With r2SCAN, we obtain for Y₆TaO₁₂ [No. 148] a ρ_calc of 5.85 g/cc, an energy relative to competing phases of 25 meV atom⁻¹, an atomization energy per atom of 7.17 eV atom⁻¹ and a D(EF) of 0.45 per eV per atom.
Calculations on Mo₅Si₃C [No. 193] with r2SCAN yield a ρ_calc of 8.01 g/cc, an energy relative to competing phases of 41 meV atom⁻¹, an atomization energy per atom of 5.85 eV atom⁻¹ and a D(EF) of 0.46 per eV per atom.